Computed values

According to r²SCAN+rVV10, Cu2 K1 Se4 V1 [Ama2, #40] has a net moment of 0.00 μB per atom.
According to DFT-r2SCAN, Fe3 Sn7 [Im-3m, #229] (spin-unpolarized) has an energy of formation of 0.32 eV per atom.
According to r²SCANh, Ag40 Ga1 S32 Sb7 [Cm, #8] has a volume of 21.4 Å³ per atom.
At the r²SCAN+rVV10 level, Te4 Zr5 [I4/m, #87] shows a net moment of 0.00 μB per atom.
According to r²SCAN+rVV10, Ca1 Pt1 Zn1 [Imma, #74] has a volume of 18.2 Å³ per atom.
At the DFT-r2SCAN level, the (11-1) surface of Sn5Te6 [C2/m] shows a surface energy of 0.21 J/m².
At the DFT-r2SCAN level, Ba3 O9 Sm2 W1 [Immm, #71] shows an electronic permittivity by r2SCAN of 4.34.
At the evGW0 from r²SCAN level, tetradymite-type Bi2Te2Se [R-3m] shows a least direct gap by evGW0 of 0.78 eV. In the lab, Bi2Te2Se (R-3m) shows a band gap of 0.3 eV.